At the r2SCAN level, MAX-phase Ti2GaN shows a bulk resistivity at room temperature of 22 μΩ cm.